Computed values

Calculations on V(Si)^{0} in Ni7Si (Fm-3m) (32 atoms per supercell) with PBEsol+DMFT yield a largest long-lived d-shell local moment in the paramagnetic state of 0.249 Bohr magnetons and a largest instantaneous d-shell moment m_inst of 1.044 Bohr magnetons.